lithium gallium diselenide in P-4m2, tetragonal; PBEsol+SOC; mh* (harmonic average over directions) 0.393 mₑ
Ni5SiAs in P4/mmm, tetragonal, keeping the Ni5GaAs lattice; AM05; average DOS within approximately ±0.2 eV of the Fermi level 0.613 states/eV per atom